Simulation summary

With RPBE ΔSCF on r²SCAN+rVV10 geometries, we obtain for a surface Co atom (bonded to 9 Co, and to F of the adsorbate; 0.1 Å above the adsorbate-free surface's top heavy atom; one of 3 alike) beside intact adsorbed MoF6 on adsorbate-free Co (0001) facet (coverage 1.19 per nm²) (remark: its lab check passed, but had no case like this; at best metastable, as a reacted form is lower; about the mean of a spin-split line) a binding energy offset of the cobalt 2p3/2 photoemission peak from the substrate's own peak of -0.18 eV.